Simulation summary

Q: What does GGA-PBEsol give for a neutral Co-site vacancy in IrCoCu₂Al₆ (P3m1) (40-atom cell)?
A: The density of states within about 0.4 eV of the Fermi energy is 0.274 states/eV per atom.

Task: estimate the HSE06 hybrid DFT result for In₃Ga₂As₄Sb (Cm).
Answer: calculated bandgap energy 0.0 eV